Compound, System, Functional, Remark, Energy change on ligand uptake [eV]
"HfO₂(1̄11) (monoclinic, fluorinated surface, 18.3 F/nm²)", "reaction Hf(OCH3)2* + F* + Si(CH3)3(OCH3)(g) → Hf(OCH3)3* + SiF(CH3)3(g) at a top Hf atom (originally bonded to 6 F; already out on the surface, 6.3 Å from its lattice site), rebuilt surface, 1.31 nm² simulation cell", rev-vdW-DF2//r²SCAN+rVV10, "not checked against measurements; includes a rearrangement of the surface; the surface has many rebuilt forms, and lower ones may exist; the surface is metastable, as it has a lower form", -0.32